First-principles data

formula, space group, system, measured, functional, remark, calculated band gap [eV]
zinc-blende CdTe, -, -, band gap = 1.45 eV (298 K), PBE, -, 0.65
trigonal Ag3In, P-3m1, -, -, LDA, -, 0.00
orthorhombic TiSi, Cmmm, -, "TiSi (Pnma): band gap = 0 eV (metallic, no gap)", r2SCAN, -, 0.00
rhombohedral NaSc2FeO6, R-3, fixed NaLa2FeO6 cell, -, LDA, -, 0.68
orthorhombic Nb2O5, Pmm2, -, Nb2O5 (phase not stated): band gap = 3.49 eV, PBE0@PBE, -, 3.99
orthorhombic Fe2ZrWO8, Amm2, -, -, r2SCAN, not the ground state, 1.18
tetragonal CoRu, P4/nmm, fixed CoFe cell, -, PBEsol, -, 0.00
SnCu3O4, P2/m, at 1.5 GPa, -, r2SCAN, -, 0.19